First-principles data

Q: What does r2SCAN molecular dynamics give for one impact of a neutral 6.8 eV Xe atom on adsorbate-free Pt(111) (incident at 45° from the normal, on a line that passes 1.61 Å from Pt at the top and 0.84 Å from Pt at the top, slab at 0 K, depths below the host's highest atom, negative above it) (remark: one trajectory, not a mean)?
A: The depth of the projectile (at 135.5 fs) is -2.08 Å, the depth of the projectile (at 186.9 fs) is -2.48 Å, the depth of the projectile (at 236.4 fs) is -3.04 Å, the depth of the projectile (at 310.3 fs) is -3.93 Å and the depth of the projectile (at 359.8 fs) is -4.52 Å.

Task: estimate the r2SCAN molecular dynamics result for one impact of a neutral 25 eV Ar atom on initially bare Si(100), with buckled dimers (p(2×2)), after adding 13.5 F per nm² (incident along the normal, on a line that passes 1.99 Å from F 0.9 Å above the top and 1.23 Å from F 0.2 Å below the top, slab at 0 K, depths below the host's highest atom, negative above it) (remark: one trajectory, not a mean).
Answer: depth of the projectile (at 1.2 fs) -3.55 Å, depth of the projectile (at 7.1 fs) -2.90 Å, depth of the projectile (at 13 fs) -2.25 Å, depth of the projectile (at 19 fs) -1.60 Å, depth of the projectile (at 25.4 fs) -0.96 Å and depth of the projectile (at 28.2 fs) -0.70 Å